LDA+SOC predicts that B2 IrAl (space group Pm-3m, cubic) has a near-Fermi-level density of states (DOS, window half-width ≈ 0.4 eV) of 0.359 states/eV per atom.

DFT-PBEsol gives Hf$_2$Ru$_2$SiGe (space group P-6m2, hexagonal) (superlattice period 1 + 1) a near-Fermi-level density of states (DOS, window half-width ≈ 0.4 eV) of 0.665 states/eV per atom, a polycrystalline shear modulus in the Voigt-Reuss-Hill approximation of 58.36 GPa, a Hill Young's modulus E$_H$ of 159.2 GPa, an elastic stiffness coefficient c$_{11}$ of 321.1 GPa, an elastic stiffness coefficient c$_{12}$ of 239.9 GPa and an elastic stiffness coefficient c$_{13}$ of 96.22 GPa.

hybrid DFT (HSE06) gives Ti6TeS (space group Amm2) (1 + 1 superlattice) a near-Fermi-level density of states (DOS, window half-width ≈ 0.4 eV) of 0.525 states/eV per atom.

DFT (r2SCAN) predicts that NbVRu$_4$Zn$_2$ (space group P4/mmm, tetragonal) (superlattice period 2 + 2) has a near-Fermi-level density of states (DOS, window half-width ≈ 0.4 eV) of 0.597 states/eV per atom.

mBEEF predicts that Cr$_3$N (space group P6$_3$22, hexagonal) has a near-Fermi-level density of states (DOS, window half-width ≈ 0.4 eV) of 0.951 states/eV per atom.

mBEEF gives NbFeCo$_4$ (space group F-43m, cubic) a near-Fermi-level density of states (DOS, window half-width ≈ 0.4 eV) of 0.913 states/eV per atom, a spin polarization around the Fermi energy of -49.68 % and a maximum spin magnetic moment on a single atom of 2.895 μ_B.

WC gives UCo4Sn (space group F-43m) a near-Fermi-level density of states (DOS, window half-width ≈ 0.4 eV) of 1.369 states/eV per atom.

DFT-PBEsol gives Au$_8$CuAgIn$_2$ (space group Pmmm, orthorhombic) (superlattice period 1 + 1) a near-Fermi-level density of states (DOS, window half-width ≈ 0.4 eV) of 0.294 states/eV per atom.

DFT (LDA) gives TaS2 (space group R-3m) a near-Fermi-level density of states (DOS, window half-width ≈ 0.4 eV) of 0.440 states/eV per atom.

DFT-PBEsol predicts that Zr4SeS (space group C2/m) has a near-Fermi-level density of states (DOS, window half-width ≈ 0.4 eV) of 0.615 states/eV per atom.

DFT-PBEsol predicts that NbVReMoB4 (space group Amm2) (2 + 2 superlattice) has a near-Fermi-level density of states (DOS, window half-width ≈ 0.4 eV) of 0.432 states/eV per atom.

DFT-PBEsol predicts that Mn$_2$Ir$_5$Rh$_5$ (space group Pmmm, orthorhombic) (superlattice period 1 + 1) has a near-Fermi-level density of states (DOS, window half-width ≈ 0.4 eV) of 1.033 states/eV per atom, a spin polarization around the Fermi energy of 22.45 % and a maximum spin magnetic moment on a single atom of 2.536 μ_B.

N12 gives TaNb$_3$Co$_2$Ni$_2$ (space group Cm, monoclinic) (superlattice period 2 + 2) a near-Fermi-level density of states (DOS, window half-width ≈ 0.4 eV) of 0.860 states/eV per atom.

HSEsol gives BaCa$_2$Zn$_2$CdIn (space group R-3m, rhombohedral) (superlattice period 2 + 2) a near-Fermi-level density of states (DOS, window half-width ≈ 0.4 eV) of 0.519 states/eV per atom.

r2SCAN+SOC predicts that Pt$_{10}$SnPb (space group Pmmm, orthorhombic) (superlattice period 1 + 1) has a near-Fermi-level density of states (DOS, window half-width ≈ 0.4 eV) of 0.750 states/eV per atom.

HISS predicts that TaNbS$_4$ (space group R3m, rhombohedral) (superlattice period 1 + 1) has a near-Fermi-level density of states (DOS, window half-width ≈ 0.4 eV) of 0.452 states/eV per atom.

DFT (r2SCAN) gives MoCo$_3$Ni$_4$ (space group I4/mmm, tetragonal) a near-Fermi-level density of states (DOS, window half-width ≈ 0.4 eV) of 0.853 states/eV per atom, a spin polarization around the Fermi energy of -39.13 % and a maximum spin magnetic moment on a single atom of 2.032 μ_B.

hybrid DFT (HSE06) predicts that Ta$_2$Nb$_2$C$_3$ (space group R-3m, rhombohedral) (superlattice period 2 + 2) has a near-Fermi-level density of states (DOS, window half-width ≈ 0.4 eV) of 0.221 states/eV per atom.

DFT-PBEsol predicts that La$_2$Co$_2$Si$_3$Ge$_3$ (space group Pmn2$_1$, orthorhombic) (superlattice period 2 + 2) has a near-Fermi-level density of states (DOS, window half-width ≈ 0.4 eV) of 0.374 states/eV per atom.

DFT (r2SCAN) predicts that MnP-type iridium monosilicide (space group Pnma, orthorhombic) has a near-Fermi-level density of states (DOS, window half-width ≈ 0.4 eV) of 0.422 states/eV per atom.

DFT-PBEsol predicts that SrMg$_2$SnGe (space group P4/mmm, tetragonal) (superlattice period 2 + 2) has a near-Fermi-level density of states (DOS, window half-width ≈ 0.4 eV) of 0.354 states/eV per atom.

DFT (LDA) gives LaZrCo$_2$Ge$_2$ (space group P-3m1, trigonal) a near-Fermi-level density of states (DOS, window half-width ≈ 0.4 eV) of 0.674 states/eV per atom.

hybrid DFT (HSE06) predicts that Hg$_2$BiSbAs$_2$ (space group Pc, monoclinic) (superlattice period 2 + 2) (remark: doubtful: the k-mesh, or the interpolation on it, may be too coarse) has a near-Fermi-level density of states (DOS, window half-width ≈ 0.4 eV) of 0.229 states/eV per atom.

DFT (r2SCAN) predicts that YPtSiGe (space group Amm2, orthorhombic) (superlattice period 1 + 1) has a near-Fermi-level density of states (DOS, window half-width ≈ 0.4 eV) of 0.295 states/eV per atom.

PBEsol+SOC gives vanadium ditelluride (space group P-3m1, trigonal) a near-Fermi-level density of states (DOS, window half-width ≈ 0.4 eV) of 0.886 states/eV per atom, a maximum spin magnetic moment on a single atom of 1.356 μ_B and a max. abs. orbital moment on a single atom of 0.033 μ_B.

DFT-PBEsol predicts that TiSeS (space group Imma, orthorhombic) (superlattice period 1 + 1) has a near-Fermi-level density of states (DOS, window half-width ≈ 0.4 eV) of 0.282 states/eV per atom.

TASK predicts that IrCd4 (space group Ccce) has a near-Fermi-level density of states (DOS, window half-width ≈ 0.4 eV) of 0.378 states/eV per atom.

rMS-RPBEl predicts that Mg$_4$Ru$_2$CuAg (space group P4/mmm, tetragonal) (superlattice period 1 + 1) has a near-Fermi-level density of states (DOS, window half-width ≈ 0.4 eV) of 0.475 states/eV per atom.

vdW-DF-C09 gives MgCoPtSi$_2$ (space group Amm2, orthorhombic) (superlattice period 2 + 2) a near-Fermi-level density of states (DOS, window half-width ≈ 0.4 eV) of 0.493 states/eV per atom.

DFT-PBEsol predicts that CuPdSn (space group I4/mmm, tetragonal) has a near-Fermi-level density of states (DOS, window half-width ≈ 0.4 eV) of 0.371 states/eV per atom, a polycrystalline shear modulus in the Voigt-Reuss-Hill approximation of 38.05 GPa, a Hill Young's modulus E$_H$ of 104.2 GPa, an elastic stiffness coefficient c$_{11}$ of 162.8 GPa, an elastic stiffness coefficient c$_{12}$ of 126.0 GPa and an elastic stiffness coefficient c$_{13}$ of 111.3 GPa.

DFT-PBEsol gives Ta$_4$CoNi (space group Cmme, orthorhombic) (superlattice period 1 + 1) a near-Fermi-level density of states (DOS, window half-width ≈ 0.4 eV) of 0.911 states/eV per atom.

DFT (r2SCAN) predicts that In$_2$Al$_2$N$_3$As (space group P3m1, trigonal) has a near-Fermi-level density of states (DOS, window half-width ≈ 0.4 eV) of 0.067 states/eV per atom.